Computed values

Compound; Symmetry; System; Method; Remark; Result
ordered GeSe₀.₅Te₀.₅; Pmn2₁; -; B1WC; -; calculated VBM–CBM gap 1.01 eV
SnPb5S3Te3; Cm; -; PET-OMat-S (machine-learned potential); -; formation energy -0.42 eV atom⁻¹
Mn₅Co; P6̄2m; shear strain of +3% between the [0001] and [112̄0] directions; DFT (PBEsol); -; "near-Fermi-level density of states (DOS, window half-width ≈ 0.2 eV) 1.247 states/eV per atom; strain energy per atom 4.560 meV per atom; shear stress τ 4.660 GPa"
ZrPd₂In; P4/mmm; -; vdW-DF-cx; -; formation energy -0.63 eV atom⁻¹
CrAl3; I4/mmm; -; optB88-vdW; not the ground state; total magnetic moment per atom 0.52 μB per atom
Nb4Mo8IrRh3; Cm; -1.5% biaxial strain in the (001) plane; hybrid DFT (HSE06); -; average volume per atom 15.3 A^3/atom
MgIn₂Se₂S₂; C2; -; DFT (PBEsol); -; electron effective mass m* 0.16 m₀
Ta2Te9; C2/c; -; r²SCAN+D3(BJ); -; formation energy -0.24 eV atom⁻¹
Sr₄MgZn₃Ge₄; Pmm2; -; PET-OMat-S (machine-learned potential); -; E − E(Imm2 ordering) 0.944 meV per atom
Sr₃Sb₂P; P6̄2m; -; DFT-LDA; doubtful: it includes the strain energy of another functional's geometry; formation energy -1.07 eV atom⁻¹
Ta₄IrCu₃; Pmmm; +2.25% uniaxial deformation along [010]; SevenNet-0 (machine-learned potential); -; "strain energy per atom 1.435 meV per atom; applied uniaxial stress (σ > 0 for tension) 1.401 GPa"
RaSb2O6; P-31m; +1.5% biaxial strain in the (0001) plane; DFT (PBEsol); -; "strain energy per atom 5.250 meV per atom; mean in-plane stress σ∥ (positive = tensile) 3.560 GPa"
SrTiN₂O₈; C2/c; -3.6% biaxial strain in (100), no Poisson relaxation; DFT (r2SCAN); doubtful; electron effective mass m* 3.20 m₀
Be2Hf; P6/mmm; +0.75% uniaxial strain along [11-20]; DFT-LDA; -; "near-Fermi-level density of states (DOS, window half-width ≈ 0.2 eV) 0.561 states/eV per atom; Fermi-surface average of vF 4.704 10⁵ m/s"
Mg₂HfGeO₆; R3; +2.4% uniaxial deformation along [0001]; hybrid DFT (HSE06); -; electron effective mass m* 0.45 m₀
Ac₂SeTeF₂; P3̄m1; -; M06-SX; -; calculated VBM–CBM gap 2.45 eV
TlInF6; R-3; -; SCAN; -; calculated direct gap Eg,dir 3.379 eV
CoPdAs; Pnma; -; DFT (r2SCAN); -; "near-Fermi-level density of states (DOS, window half-width ≈ 0.4 eV) 0.480 states/eV per atom; energy relative to the P4/nmm phase 40.37 meV per atom"
Rh5Co; P4/mmm; -2% uniaxial strain along [001]; DFT (r2SCAN); -; total magnetic moment per atom 0.00 μB per atom
HfGeO₄; Cm; -; LAK; -; formation energy -2.79 eV atom⁻¹
Fe₂Ru₉Cu; P4/mmm; -1.5% biaxial strain parallel to (001); MACE-MPA-0 (machine-learned potential); -; average volume per atom 13.2 A^3/atom
In₂GaAlO₆; Cm; -0.5% biaxial strain parallel to (010); mBJ; -; calculated VBM–CBM gap 3.78 eV
Heusler NbCo₂Al; -; -0.5% uniaxial deformation along [001]; vdW-DF2; -; average volume per atom 13.9 A^3/atom
AgCo₄Ni₃; P3m1; -; PET-OMat-S (machine-learned potential); -; bulk modulus B 176 GPa
YNbSe₄; C2/c; -; hybrid DFT (HSE06); -; calculated direct gap Eg,dir 0.707 eV
K₂VCl₃F; Immm; spins antiparallel between neighbouring (110) planes; DFT (PBEsol); -; calculated VBM–CBM gap 0.78 eV
LaAuZn₂Si; Imm2; -; PET-MAD-S 1.6 (machine-learned potential); without LO-TO splitting; highest-frequency Γ mode without LO–TO splitting 294 cm^-1
CCl₃F₃Sn; C2/m; -; HSE06+D3; -; calculated VBM–CBM gap 5.45 eV
BaCaMnZn₂As₂O₂; I4mm; -; DFT (r2SCAN); -; formation energy -1.57 eV atom⁻¹
P₃AsS₆; P2₁/m; -; rev-vdW-DF2; -; electron effective mass m* 0.30 m₀
NpAsTe; P4/nmm; -; DFT (PBEsol); -; total magnetic moment per atom 1.20 μB per atom
Gd2BiO2; I4/mmm; +1% biaxial strain in the (001) plane; HSE12s; -; average volume per atom 21.2 A^3/atom